Hg2CuTi-type Mn2CoGe, (110) facet, 8.0 Å film
functional: DFT (LDA)
remark: doubtful
WF: 4.89 eV

WRu2Si, (110) film, about 8 Å thick (on the ordered crystal's own axes), with Ni for the outermost Ru
functional: DFT-r2SCAN
WF: 4.45 eV